Relaxed structures from a DFT study of Cl on O's site in a stack of amorphous HfO2 and amorphous SiO2 between TiN(001) electrodes with 1.7 more O per nm²

They can include metastable forms and reference structures, such as a clean host or a free molecule. Learned potentials proposed many of the starting structures, and made any amorphous part.

A periodic cell (ClHf35N65O121Si24Ti65, net moment 1 μB), relaxed in r2SCAN:
311
Lattice="10.79 0 0 0 10.79 0 -0.2897 2.055 31.5144" pbc="T T T"
N 6.374 0.276 0.048
N 10.553 1.118 -0.003
N 5.526 4.401 0.02
N 0.557 7.705 0.015
N 8.851 9.394 0.041
N 2.233 10.204 0.042
N 3.922 1.927 0.053
N 8.047 2.724 0.107
Ti 3.476 3.998 0.144
N 9.691 5.257 0.078
Ti 0.993 5.676 0.139
Ti 5.107 6.476 0.144
N 7.177 6.862 0.071
Ti 2.635 8.126 0.145
N 4.676 8.534 0.061
Ti 4.305 10.611 0.08
Ti 5.95 2.314 0.167
Ti 6.404 0.249 2.146
N 8.463 0.673 2.102
Ti 10.537 1.083 2.083
N 1.801 1.5 2.084
Ti 3.851 1.891 2.134
N 5.967 2.325 2.13
Ti 8.098 2.734 2.12
N 10.117 3.161 2.088
Ti 1.361 3.525 2.132
N 3.466 3.987 2.121
N 7.62 4.81 2.105
Ti 9.656 5.232 2.125
N 0.967 5.651 2.109
Ti 3.044 6.064 2.126
N 5.132 6.483 2.12
Ti 7.235 6.906 2.122
N 9.274 7.317 2.092
Ti 0.509 7.757 2.139
N 2.623 8.149 2.118
N 6.799 8.971 2.094
Ti 8.863 9.396 2.114
N 0.141 9.811 2.076
Ti 2.196 10.257 2.115
N 4.301 10.631 2.121
Ti 5.586 4.41 2.162
Ti 4.733 8.574 2.154
N 10.526 1.094 4.236
Ti 5.961 2.321 4.222
N 8.037 2.745 4.247
N 1.383 3.575 4.23
Ti 3.455 3.993 4.223
N 5.546 4.407 4.239
N 9.688 5.239 4.229
Ti 0.983 5.663 4.209
N 3.05 6.072 4.247
Ti 5.12 6.486 4.216
N 7.209 6.896 4.243
N 0.559 7.739 4.226
Ti 2.631 8.147 4.231
N 4.723 8.561 4.243
Ti 6.806 8.983 4.229
N 8.867 9.391 4.22
Ti 4.297 10.64 4.245
N 6.382 11.043 4.244
Ti 8.451 0.679 4.294
Ti 1.809 1.503 4.291
N 3.873 1.918 4.257
Ti 10.102 3.156 4.279
Ti 7.625 4.815 4.27
Ti 9.278 7.313 4.266
Ti 0.145 9.816 4.253
N 2.218 10.229 4.258
N 5.951 2.329 6.344
Ti 1.358 3.589 6.339
N 3.453 4.003 6.325
Ti 5.544 4.416 6.313
Ti 9.681 5.246 6.319
N 0.971 5.668 6.346
N 5.134 6.488 6.324
Ti 0.563 7.745 6.318
N 2.647 8.155 6.337
Ti 4.741 8.559 6.326
Ti 8.876 9.383 6.326
Ti 6.38 11.028 6.343
N 8.448 0.674 6.371
Ti 10.527 1.084 6.369
N 1.796 1.512 6.379
Ti 3.87 1.933 6.413
Ti 8.017 2.758 6.387
N 10.091 3.164 6.388
N 7.613 4.821 6.367
Ti 3.072 6.08 6.389
Ti 7.193 6.893 6.386
N 9.283 7.313 6.376
N 6.805 8.975 6.39
N 0.149 9.812 6.375
Ti 2.22 10.224 6.407
N 4.301 10.635 6.369
Ti 8.415 0.639 8.429
Ti 1.745 1.573 8.434
Ti 5.924 2.344 8.423
Ti 10.098 3.224 8.436
N 1.345 3.626 8.449
Ti 3.437 4.03 8.37
N 5.518 4.416 8.365
N 9.692 5.236 8.41
Ti 0.92 5.693 8.432
Ti 5.159 6.501 8.394
N 0.572 7.745 8.429
Ti 2.657 8.149 8.407
N 4.766 8.576 8.397
N 8.886 9.383 8.406
Ti 4.371 10.571 8.383
N 3.848 1.92 8.537
Ti 7.603 4.776 8.451
N 3.063 6.083 8.52
N 7.223 6.893 8.541
Ti 9.336 7.304 8.462
Ti 6.838 9.032 8.55
Ti 0.113 9.752 8.456
N 6.365 11.04 8.467
N 10.524 1.099 8.553
N 8.009 2.74 8.603
N 2.261 10.227 8.7
O 2.923 8.082 10.421
O 8.498 0.683 10.457
O 5.82 2.485 10.473
O 7.578 4.755 10.498
O 5.189 6.446 10.523
O 9.23 7.11 10.539
O 0.18 9.886 10.467
O 1.659 1.923 10.573
O 3.121 4.032 10.569
O 1.016 5.821 10.562
O 7.144 8.901 10.604
Hf 3.841 2.105 10.681
O 10.075 3.056 10.678
Hf 3.257 6.123 10.681
Hf 7.179 6.782 10.726
Hf 7.763 2.747 10.925
Hf 2.163 9.805 10.988
Hf 10.583 1.001 11.053
O 3.979 10.842 11.201
Hf 1.011 3.954 11.367
Hf 10.48 7.103 12.036
Hf 7.92 10.164 12.028
O 1.396 8.202 12.345
O 1.328 11.105 12.446
O 6.813 1.156 12.456
O 10.516 5.085 12.646
O 2.684 5.554 12.632
O 9.402 1.093 12.665
O 3.804 2.128 12.744
O 9.376 8.837 12.741
O 7.104 6.65 12.833
O 7.954 3.459 12.859
O 6.123 9.523 12.946
O 5.13 4.42 13.223
Hf 4.946 11.211 13.172
O 1.42 3.179 13.398
Hf 2.26 7.199 13.838
Hf 6.909 4.843 13.856
O 4.135 7.726 13.888
Hf 3.391 3.975 13.976
Hf 8.057 1.785 14.114
Hf 1.878 1.115 14.202
O 10.594 7.097 14.192
Hf 6.092 7.917 14.156
O 3.374 10.419 14.287
O 8.249 10.468 14.374
Hf -0.134 4.606 14.61
Hf 9.883 9.035 14.746
O 9.81 2.775 14.895
O 0.288 10.785 14.915
O 5.987 11.707 14.912
O 1.801 5.502 15.028
O 3.54 2.131 15.084
O 8.67 5.242 15.13
O 6.176 6.19 15.282
O 6.843 3.303 15.374
O 8.007 8.183 15.389
O 1.68 8.445 15.385
O 4.212 4.312 15.834
O 5.527 9.122 15.771
Hf 3.516 9.249 16.095
O 1.324 2.12 16.166
Hf 5.094 2.337 16.241
Hf 7.17 10.302 16.21
O 8.223 1.438 16.274
Hf 10.293 1.221 16.391
O 3.443 7.114 16.52
Hf 8.548 6.574 16.592
O -0.116 5.308 16.678
Hf 1.323 6.833 16.751
O 10.188 7.822 16.841
O 9.327 10.125 16.753
Hf 4.968 5.826 16.874
O 3.102 10.864 17.051
Hf 7.973 3.245 17.265
O 6.089 11.595 17.484
O 6.744 6.819 17.635
O 9.893 2.823 17.719
O 6.061 4.037 17.672
Hf 2.192 1.661 17.962
O 0.508 11.192 18.033
O 4.043 2.57 18.098
O 1.53 8.583 18.086
O 7.17 9.397 18.149
O 8.605 5.038 18.226
Hf 10.412 9.412 18.321
O 1.634 5.792 18.49
Hf 0.011 4.386 18.615
O 4.329 9.032 18.589
O 4.484 6.271 18.784
O 7.439 2.295 19.007
O 1.446 3.177 19.05
Hf 5.903 7.887 19.124
Hf 7.042 11.027 19.282
Hf 5.537 3.149 19.379
Hf 2.626 9.287 19.605
Cl 10.076 7.269 19.75
O 9.059 10.483 19.852
O 2.78 11.416 19.876
Hf 2.851 5.86 20.064
O 5.365 12.034 20.144
Hf 8.147 5.754 20.226
O 0.594 9.663 20.308
O 9.983 4.518 20.578
O 6.416 9.44 20.617
O 6.787 4.214 20.713
O 4.351 4.497 20.677
O 2.942 7.692 20.664
O 6.072 6.611 20.773
Si 3.961 11.705 20.926
Si 10.09 10.21 21.129
Si 5.652 5.184 21.419
O 1.529 5.27 21.423
O 4.204 10.25 21.616
Si 0.199 4.531 21.922
O 3.826 2.135 21.974
Si 5.758 9.84 22.041
O 10.502 11.508 21.967
O 8.229 6.196 22.094
O 9.407 9.164 22.177
O 0.586 3.053 22.421
O 6.563 11.17 22.525
O 5.575 5.096 23.001
Si 0.508 1.599 23.057
O 10.262 5.177 23.223
O 5.697 8.759 23.227
O 2.027 11.846 23.321
Si 8.86 5.928 23.536
Si 3.404 1.863 23.552
O 6.624 2.799 23.609
O 0.7 8.497 23.571
Si 9.874 8.708 23.677
Si 6.266 12.038 23.885
O 3.24 9.211 24.027
Si 6.388 4.305 24.184
O 9.14 7.373 24.198
O 4.664 11.835 24.168
O 7.806 5.047 24.418
O 3.213 3.157 24.492
Si 4.665 8.573 24.468
O -0.196 12.261 24.502
Si 1.801 8.893 24.694
O 4.377 7.011 24.784
O 9.591 9.864 24.766
O 7.125 11.432 25.066
Si -0.174 10.926 25.448
O 5.419 4.223 25.476
O 1.281 10.203 25.467
O 1.989 7.652 25.722
Si 3.852 3.899 25.808
O 5.182 9.191 25.872
Si 3.322 6.787 26.024
O 2.984 5.235 26.055
Si 7.18 11.556 26.688
O 10.263 11.313 26.943
O 7.889 2.187 26.967
O 3.733 3.117 27.196
O 7.886 10.183 27.166
O 5.643 11.723 27.196
O 4.02 7.368 27.376
Si 4.938 8.717 27.433
O 8.225 4.788 27.591
O 8.678 7.476 27.614
O 1.703 12.397 27.663
O 10.193 2.985 27.83
Si 8.594 3.247 27.982
Si 0.118 12.333 28.034
Si 7.918 8.858 28.123
O 6.327 8.453 28.169
O 4.175 9.884 28.282
Si 2.814 2.522 28.399
Si 8.54 6.102 28.529
Si 5.007 11.267 28.616
O 3.93 12.374 29.225
O 2.067 3.495 29.42
O 9.803 5.625 29.446
O 8.095 2.898 29.474
O 8.679 9.264 29.482
O -0.105 11.775 29.506
O 7.341 6.478 29.558
O 6.242 11.044 29.587
Ti 8.142 2.756 31.293
Ti 1.598 3.562 31.287
Ti 9.883 5.256 31.272
Ti 8.949 9.336 31.293
Ti -0.147 11.833 31.348
Ti 7.282 6.831 31.365
Ti 6.499 11.049 31.446
N 1.124 5.629 31.509
N 2.76 8.119 31.492

A periodic cell (Hf35N65O122Si24Ti65), relaxed in r2SCAN:
311
Lattice="10.79 0 0 0 10.79 0 -0.2897 2.055 31.5144" pbc="T T T"
N 6.367 0.285 0.048
N 10.549 1.122 -0.003
N 3.913 1.933 0.048
N 5.518 4.407 0.017
N 0.547 7.712 0.008
N 8.845 9.4 0.039
N 2.22 10.208 0.036
N 8.039 2.736 0.109
Ti 3.468 4.003 0.139
N 9.683 5.263 0.077
Ti 0.986 5.683 0.134
Ti 5.099 6.483 0.139
N 7.166 6.87 0.072
Ti 2.628 8.131 0.139
N 4.669 8.541 0.059
Ti 4.295 10.621 0.074
Ti 5.943 2.32 0.164
Ti 6.395 0.256 2.144
N 8.457 0.68 2.1
Ti 10.53 1.087 2.079
N 1.793 1.505 2.081
Ti 3.843 1.896 2.129
N 5.959 2.331 2.127
Ti 8.091 2.742 2.119
N 10.11 3.166 2.086
Ti 1.353 3.53 2.128
N 3.458 3.993 2.115
N 7.613 4.817 2.104
Ti 9.648 5.239 2.123
N 0.959 5.657 2.103
Ti 3.036 6.07 2.12
N 5.124 6.489 2.116
Ti 7.226 6.912 2.119
N 9.266 7.323 2.088
Ti 0.502 7.764 2.134
N 2.615 8.154 2.111
Ti 4.724 8.581 2.15
N 6.792 8.978 2.094
Ti 8.859 9.4 2.112
N 0.134 9.816 2.072
Ti 2.186 10.26 2.11
N 4.292 10.637 2.117
Ti 5.578 4.416 2.159
N 10.519 1.098 4.233
Ti 5.954 2.325 4.218
N 8.03 2.75 4.247
N 1.376 3.579 4.225
Ti 3.448 3.997 4.217
N 5.539 4.412 4.235
N 9.681 5.243 4.225
Ti 0.976 5.667 4.204
N 3.043 6.076 4.24
Ti 5.113 6.491 4.211
N 7.202 6.901 4.239
N 0.552 7.744 4.22
Ti 2.624 8.152 4.224
N 4.716 8.566 4.237
Ti 6.799 8.988 4.229
N 8.86 9.396 4.218
Ti 4.29 10.645 4.239
N 6.376 11.048 4.242
Ti 8.445 0.684 4.29
Ti 1.801 1.507 4.286
N 3.867 1.923 4.251
Ti 10.096 3.16 4.276
Ti 7.618 4.82 4.267
Ti 9.271 7.318 4.261
Ti 0.138 9.82 4.254
N 2.211 10.233 4.253
N 5.946 2.333 6.339
Ti 1.351 3.591 6.333
N 3.447 4.006 6.317
Ti 5.539 4.419 6.308
Ti 9.675 5.249 6.313
N 0.965 5.67 6.338
N 5.129 6.491 6.316
Ti 0.558 7.748 6.311
N 2.641 8.158 6.33
Ti 4.733 8.563 6.318
Ti 8.871 9.389 6.324
Ti 6.377 11.035 6.34
N 8.442 0.678 6.377
Ti 10.518 1.086 6.367
N 1.789 1.515 6.373
Ti 3.865 1.936 6.405
Ti 8.011 2.761 6.388
N 10.085 3.167 6.384
N 7.608 4.826 6.362
Ti 3.067 6.083 6.38
Ti 7.187 6.898 6.381
N 9.277 7.318 6.37
N 6.8 8.98 6.385
N 0.143 9.815 6.371
Ti 2.213 10.226 6.401
N 4.296 10.639 6.362
Ti 8.409 0.639 8.443
Ti 1.739 1.572 8.428
Ti 5.922 2.346 8.419
Ti 10.093 3.226 8.431
N 1.339 3.626 8.444
Ti 3.433 4.028 8.362
N 5.513 4.42 8.36
Ti 7.597 4.79 8.444
N 9.688 5.239 8.404
Ti 0.915 5.696 8.419
Ti 5.159 6.505 8.384
N 0.568 7.745 8.422
Ti 2.657 8.151 8.402
N 4.759 8.578 8.39
N 8.879 9.386 8.407
Ti 0.109 9.75 8.45
Ti 4.366 10.573 8.372
N 3.845 1.919 8.521
N 3.061 6.084 8.496
N 7.218 6.902 8.539
Ti 9.328 7.307 8.456
Ti 6.829 9.035 8.528
N 6.36 11.044 8.466
N 10.516 1.097 8.554
N 8.005 2.746 8.606
N 2.259 10.227 8.695
O 2.915 8.076 10.421
O 5.823 2.48 10.471
O 7.568 4.779 10.497
O 1.03 5.818 10.544
O 5.193 6.455 10.513
O 9.224 7.116 10.519
O 0.178 9.875 10.46
O 8.493 11.471 10.498
O 1.652 1.913 10.558
O 3.119 4.021 10.554
Hf 3.263 6.112 10.65
O 7.127 8.908 10.615
Hf 3.844 2.088 10.664
O 10.07 3.046 10.662
Hf 7.171 6.81 10.732
Hf 7.761 2.787 10.908
Hf 10.58 0.986 11.04
Hf 2.168 9.808 10.984
O 3.968 10.847 11.227
Hf 1.002 3.943 11.343
Hf 10.495 7.097 11.998
Hf 7.885 10.128 12.055
O 1.39 8.223 12.347
O 1.322 11.108 12.433
O 6.811 1.16 12.492
O 10.521 5.07 12.583
O 2.758 5.59 12.609
O 9.46 1.103 12.71
O 3.799 2.151 12.71
O 7.991 3.499 12.839
O 9.35 8.791 12.754
O 7.132 6.722 12.854
O 6.05 9.532 12.96
O 5.174 4.433 13.137
Hf 4.945 11.261 13.241
O 1.425 3.207 13.417
Hf 6.888 4.9 13.812
Hf 2.294 7.21 13.815
Hf 3.431 3.964 13.941
Hf 8.114 1.771 14.048
O 10.579 6.993 14.142
O 4.146 7.797 14.121
Hf 1.864 1.13 14.186
Hf 6.186 7.983 14.278
O 3.338 10.443 14.329
O 8.194 10.383 14.369
Hf -0.071 4.791 14.605
Hf 9.829 8.967 14.789
O 0.246 10.717 14.884
O 3.613 2.126 15.04
O 9.759 3 15.022
O 1.904 5.539 14.982
O 6 11.721 14.981
O 6.9 3.335 15.227
O 6.132 6.188 15.269
O 1.721 8.344 15.409
O 7.983 8.127 15.522
O 8.711 5.268 15.558
O 4.3 4.339 15.749
O 5.583 9.214 15.845
Hf 3.558 9.155 15.986
O 8.341 1.469 16.122
O 1.4 1.87 16.164
Hf 5.225 2.446 16.23
Hf 7.195 10.462 16.332
Hf 10.335 11.85 16.479
Hf 8.382 3.555 16.68
O 0.26 5.019 16.716
O 10.297 7.705 16.709
O 3.487 7.165 16.766
O 9.302 10.038 16.766
Hf 4.955 5.81 16.925
Hf 1.385 6.778 16.869
Hf 8.446 6.814 17.06
O 3.13 10.435 17.403
O 6.425 1.224 17.595
O 9.941 2.714 17.715
O 6.124 3.975 17.683
O 6.524 6.804 17.82
O 4.02 2.364 17.86
Hf 2.228 1.411 17.961
O 0.502 11.062 18.08
O 1.438 8.433 18.162
O 7.06 9.736 18.228
O 8.74 4.955 18.321
Hf 10.272 9.166 18.416
Hf 0.255 4.181 18.594
O 3.909 5.24 18.604
O 1.272 5.94 18.812
O 8.767 7.812 18.806
O 4.527 8.716 18.947
O 1.764 3.088 19.02
Hf 4.842 3.592 19.235
Hf 6.339 8.154 19.345
Hf 2.682 9.286 19.474
Hf 7.119 11.418 19.451
O 7.997 2.381 19.799
O 9.1 10.586 19.821
O 2.803 11.361 19.939
O 5.29 1.554 20.105
Hf 8.286 4.258 20.181
Hf 2.668 5.997 20.273
O 0.477 9.421 20.275
O 6.32 4.293 20.524
O 10.29 4.148 20.637
O 5.777 6.852 20.823
O 2.79 7.826 20.752
O 6.652 9.662 20.761
Si 4.009 11.784 20.944
O 4.085 4.753 21.03
Si 10.136 10.288 21.056
Si 5.533 5.407 21.467
O 1.489 5.389 21.69
O 4.361 10.379 21.665
O 8.144 5.499 21.795
O 0.027 11.574 21.75
O 3.715 2.173 22.013
Si 0.307 4.419 22.092
Si 5.879 9.987 22.138
O 9.365 9.441 22.202
O 6.669 11.335 22.578
O 0.804 3.021 22.683
O 5.607 5.234 23.049
Si 0.612 12.275 23.079
O 10.174 5.038 23.252
Si 8.738 5.777 23.276
O 5.754 8.901 23.319
O 0.623 8.438 23.504
O 2.092 11.761 23.513
Si 3.419 1.879 23.605
O 6.644 2.909 23.641
O 8.941 7.331 23.642
Si 9.796 8.682 23.569
Si 6.313 12.154 23.936
O 3.195 9.169 23.97
Si 6.366 4.406 24.216
O 4.72 11.901 24.194
O 7.782 5.14 24.432
O 10.464 11.986 24.354
O 3.225 3.177 24.538
Si 4.644 8.634 24.475
Si 1.747 8.816 24.617
O 4.418 7.061 24.816
O 9.514 9.608 24.872
O 7.156 11.504 25.106
Si 10.531 10.756 25.434
O 5.421 4.27 25.521
O 1.212 10.076 25.462
O 1.952 7.57 25.629
Si 3.861 3.918 25.845
O 5.078 9.282 25.897
Si 3.319 6.803 26.011
O 3.003 5.252 26.092
Si 7.159 11.586 26.725
O 10.247 11.301 26.898
O 7.863 2.21 27.022
O 3.732 3.13 27.23
O 7.858 10.207 27.194
O 5.615 11.744 27.217
O 3.943 7.426 27.382
Si 4.879 8.759 27.443
O 8.232 4.803 27.595
O 8.65 7.494 27.605
O 1.699 12.386 27.662
O 10.195 2.974 27.81
Si 8.605 3.268 27.995
Si 0.106 12.311 27.996
O 6.285 8.463 28.147
Si 7.877 8.866 28.122
O 4.147 9.912 28.338
Si 2.793 2.526 28.407
Si 8.531 6.122 28.523
Si 4.989 11.291 28.64
O 3.913 12.397 29.255
O 2.032 3.496 29.422
O 9.797 5.65 29.444
O 8.121 2.932 29.496
O 8.644 9.258 29.486
O -0.127 11.764 29.479
O 7.331 6.493 29.555
O 6.24 11.068 29.593
Ti 8.14 2.766 31.305
Ti 1.579 3.566 31.282
Ti 9.875 5.271 31.265
Ti 8.937 9.34 31.289
Ti -0.155 11.833 31.319
Ti 7.272 6.836 31.362
Ti 6.492 11.06 31.448
N 1.114 5.635 31.506
N 2.752 8.125 31.487

A periodic cell (ClHf35N65O121Si24Ti65), relaxed in HSE06:
311
Lattice="10.79 0 0 0 10.79 0 -0.2897 2.055 31.5144" pbc="T T T"
N 10.544 1.117 0.047
N 1.404 3.578 0.047
N 6.352 0.29 0.075
N 3.892 1.94 0.065
N 8.036 2.764 0.143
N 5.516 4.422 0.054
N 9.675 5.274 0.119
N 7.162 6.858 0.129
N 0.543 7.726 0.059
N 4.65 8.548 0.093
N 8.848 9.417 0.071
N 2.22 10.234 0.102
Ti 4.31 10.613 0.121
Ti 5.921 2.309 0.212
Ti 3.445 4.039 0.182
Ti 1.011 5.693 0.181
Ti 5.056 6.502 0.189
Ti 2.612 8.114 0.185
N 8.443 0.694 2.122
Ti 10.535 1.083 2.118
N 1.789 1.52 2.109
Ti 3.845 1.903 2.142
Ti 8.081 2.754 2.127
N 10.104 3.176 2.096
N 3.452 3.999 2.14
N 7.607 4.819 2.121
N 0.951 5.663 2.126
Ti 3.041 6.075 2.112
N 5.118 6.5 2.139
Ti 7.211 6.904 2.124
N 9.262 7.336 2.096
N 2.605 8.167 2.133
N 6.787 8.993 2.102
N 0.121 9.823 2.085
Ti 2.167 10.288 2.14
N 4.292 10.648 2.138
Ti 6.391 0.298 2.171
N 5.954 2.343 2.154
Ti 1.337 3.512 2.173
Ti 5.604 4.427 2.199
Ti 9.605 5.259 2.172
Ti 0.497 7.803 2.182
Ti 4.733 8.596 2.187
Ti 8.84 9.39 2.16
N 10.514 1.112 4.238
Ti 5.934 2.301 4.193
N 1.372 3.584 4.222
Ti 3.427 4.031 4.226
N 5.524 4.424 4.243
N 9.676 5.248 4.221
Ti 1.007 5.675 4.224
Ti 5.076 6.514 4.182
N 7.193 6.905 4.238
N 0.541 7.757 4.213
Ti 2.604 8.133 4.231
N 4.702 8.575 4.243
Ti 6.798 9.025 4.235
N 8.861 9.409 4.218
N 2.202 10.25 4.25
N 6.368 11.054 4.245
Ti 8.397 0.704 4.323
Ti 1.828 1.54 4.316
N 3.853 1.938 4.268
N 8.025 2.768 4.252
Ti 10.1 3.184 4.29
Ti 7.6 4.812 4.298
N 3.046 6.088 4.258
Ti 9.281 7.308 4.27
Ti 0.118 9.836 4.285
Ti 4.317 10.656 4.261
Ti 10.518 1.076 6.341
N 5.941 2.344 6.33
Ti 1.336 3.585 6.307
N 3.444 4.024 6.308
Ti 5.56 4.446 6.278
Ti 9.629 5.27 6.26
N 0.964 5.682 6.329
N 5.122 6.507 6.294
Ti 0.572 7.785 6.269
N 2.642 8.17 6.319
Ti 4.723 8.563 6.28
Ti 8.878 9.381 6.287
N 4.297 10.649 6.346
Ti 6.374 11.046 6.327
N 8.434 0.687 6.366
N 1.79 1.535 6.369
Ti 3.868 1.967 6.431
Ti 7.992 2.79 6.42
N 10.072 3.181 6.384
N 7.602 4.839 6.355
Ti 3.117 6.1 6.407
Ti 7.141 6.889 6.399
N 9.269 7.324 6.371
N 6.796 8.995 6.378
N 0.133 9.824 6.377
Ti 2.202 10.255 6.384
Ti 3.441 4.048 8.335
N 5.506 4.437 8.343
Ti 4.396 10.584 8.322
Ti 8.37 0.656 8.397
Ti 1.745 1.603 8.39
Ti 5.903 2.326 8.406
Ti 10.101 3.268 8.384
Ti 7.581 4.79 8.399
N 9.68 5.25 8.375
Ti 0.917 5.711 8.358
Ti 5.139 6.54 8.37
Ti 9.352 7.3 8.409
N 0.57 7.767 8.4
Ti 2.634 8.151 8.366
N 4.754 8.587 8.353
N 8.882 9.392 8.376
Ti 0.072 9.749 8.413
N 10.528 1.106 8.537
N 3.831 1.931 8.512
N 1.337 3.641 8.454
N 3.052 6.102 8.477
N 7.223 6.916 8.513
Ti 6.836 9.062 8.469
N 6.353 11.06 8.459
N 8.007 2.76 8.595
N 2.272 10.251 8.683
O 2.908 8.096 10.387
O 0.184 9.878 10.422
O 8.487 0.682 10.457
O 1.643 1.939 10.536
O 5.816 2.492 10.477
O 7.574 4.803 10.485
O 1.038 5.845 10.52
O 5.192 6.484 10.511
O 9.233 7.13 10.481
Hf 3.846 2.096 10.627
O 10.067 3.057 10.624
O 3.119 4.038 10.569
Hf 3.269 6.136 10.605
O 7.115 8.923 10.587
Hf 7.164 6.82 10.655
Hf 7.765 2.827 10.807
Hf 2.191 9.84 10.907
Hf 10.573 0.988 10.964
Hf 1.01 3.941 11.237
O 3.992 10.861 11.258
Hf 10.536 7.09 11.91
Hf 7.886 10.136 11.979
O 1.406 8.243 12.326
O 1.343 11.131 12.381
O 6.8 1.128 12.48
O 10.54 5.085 12.527
O 2.828 5.654 12.625
O 9.452 1.073 12.656
O 3.724 2.131 12.711
O 9.365 8.799 12.677
O 8.011 3.467 12.821
O 7.087 6.705 12.853
O 6.057 9.521 12.973
O 5.249 4.398 13.156
Hf 4.96 11.27 13.223
O 1.441 3.278 13.415
Hf 6.98 4.877 13.793
Hf 2.265 7.231 13.806
Hf 3.489 3.984 13.902
Hf 8.114 1.728 13.994
Hf 1.945 1.143 14.102
O -0.126 7.021 14.11
O 4.146 7.76 14.203
Hf 6.157 7.968 14.222
O 3.376 10.439 14.348
O 8.236 10.396 14.333
Hf 0.062 4.728 14.492
Hf 9.872 9.009 14.632
O 0.297 10.712 14.776
O 3.706 2.163 15.018
O 9.884 2.934 14.975
O 1.916 5.558 14.993
O 6.067 11.725 14.975
O 6.996 3.345 15.274
O 8.786 5.241 15.339
O 6.371 6.194 15.422
O 8.028 8.166 15.374
O 1.69 8.341 15.45
O 4.359 4.395 15.708
O 5.618 9.182 15.862
Hf 3.575 9.112 16.008
O 8.41 1.44 16.106
O 1.482 1.796 16.111
Hf 5.291 2.465 16.227
Hf 7.248 10.413 16.305
Hf 10.408 11.789 16.38
Hf 8.639 3.502 16.548
O 0.226 4.921 16.663
Hf 8.253 6.676 16.7
O 9.398 9.982 16.668
Hf 1.298 6.753 16.848
O 3.458 7.147 16.805
O 10.098 7.541 16.949
Hf 4.956 5.794 16.97
O 3.097 10.384 17.424
O 6.451 11.886 17.585
O 10.074 2.615 17.697
O 5.983 3.973 17.729
O 4.046 2.288 17.82
Hf 2.256 1.401 17.934
O 6.572 6.816 17.879
O 0.53 11.006 18.027
O 1.368 8.42 18.147
O 8.708 4.863 18.162
O 7.271 9.597 18.232
Hf 10.304 9.232 18.391
Hf 0.277 4.146 18.586
O 3.884 5.271 18.623
O 1.284 5.902 18.751
O 4.506 8.774 18.931
O 1.84 3.103 18.995
Hf 4.723 3.567 19.248
Hf 6.243 8.156 19.397
Hf 2.628 9.313 19.447
Hf 7.148 11.397 19.429
Cl 8.933 7.453 19.722
O 7.985 2.377 19.765
O 9.149 10.604 19.815
O 2.82 11.372 19.928
O 5.302 1.527 20.096
Hf 8.21 4.27 20.082
Hf 2.647 6.007 20.256
O 0.542 9.511 20.258
O 6.245 4.268 20.473
O 10.216 4.146 20.583
O 2.772 7.842 20.7
O 5.7 6.825 20.833
O 6.622 9.69 20.765
Si 4.024 11.775 20.947
O 4.029 4.749 21.043
Si 10.186 10.336 21.06
Si 5.5 5.366 21.469
O 1.413 5.38 21.608
O 4.351 10.383 21.69
O 0.045 11.637 21.737
O 8.02 5.395 21.792
O 3.724 2.168 22.008
Si 0.226 4.438 22.048
O 9.443 9.492 22.212
Si 5.865 9.998 22.166
O 6.669 11.32 22.633
O 0.717 3.071 22.708
O 5.557 5.177 23.048
Si 0.588 1.528 23.095
O 10.113 5.109 23.186
Si 8.654 5.789 23.229
O 5.719 8.893 23.324
O 8.846 7.363 23.531
O 2.071 11.825 23.524
Si 3.42 1.904 23.608
O 0.591 8.341 23.555
Si 9.78 8.667 23.565
O 6.648 2.899 23.696
O 3.158 9.13 23.97
Si 6.308 12.147 23.986
Si 6.342 4.4 24.234
O 4.707 11.912 24.204
O 10.435 11.969 24.348
O 7.738 5.178 24.426
O 3.234 3.2 24.54
Si 4.612 8.619 24.485
Si 1.722 8.776 24.639
O 4.397 7.049 24.834
O 9.501 9.588 24.872
O 7.139 11.503 25.163
O 1.192 10.066 25.433
Si 10.514 10.744 25.433
O 5.407 4.277 25.545
O 1.952 7.571 25.689
Si 3.851 3.919 25.869
O 5.04 9.274 25.903
Si 3.319 6.798 26.048
O 2.994 5.25 26.125
Si 7.162 11.587 26.783
O 10.263 11.295 26.901
O 7.851 2.215 27.078
O 3.709 3.117 27.243
O 7.881 10.219 27.25
O 5.619 11.725 27.267
O 3.962 7.413 27.407
Si 4.884 8.755 27.455
O 8.254 4.81 27.649
O 8.677 7.501 27.663
O 1.692 12.374 27.698
O 10.187 2.953 27.842
Si 8.606 3.269 28.048
Si 0.101 12.295 28.024
O 6.301 8.463 28.132
Si 7.89 8.868 28.17
Si 2.787 2.515 28.437
O 4.154 9.894 28.363
Si 8.55 6.128 28.578
Si 4.983 11.274 28.684
O 3.906 12.386 29.276
O 8.123 2.945 29.547
O 2.029 3.482 29.454
O 9.799 5.659 29.513
O 8.63 9.254 29.547
O -0.128 11.755 29.511
O 7.335 6.509 29.589
O 6.224 11.057 29.645
Ti 8.126 2.772 31.349
Ti 1.619 3.579 31.313
Ti 9.874 5.289 31.331
Ti 8.952 9.324 31.343
Ti -0.209 11.851 31.341
Ti 7.25 6.829 31.38
N 2.745 8.134 31.469
Ti 6.499 11.104 31.488
